First-principles data

At the DFT (r2SCAN) level, interstitial B in WN (Pm-3m) (most stable site, B next to 6 W, B taken from B2H6 with release of H2) (remark: not checked against measurements) shows a heat of solution without zero-point correction of -0.16 eV and a dissolution energy including zero-point vibrational energy of -0.46 eV.
According to HSE06 at r²SCAN's lattice, a V_Al-H_i pair in wurtzite AlN (P6_3mc) (charge -1, C1 but nearly Cs symmetry, local vibrational mode: the highest of 3, mainly a stretch of N-H) has an ω_harm of 3311 1/cm.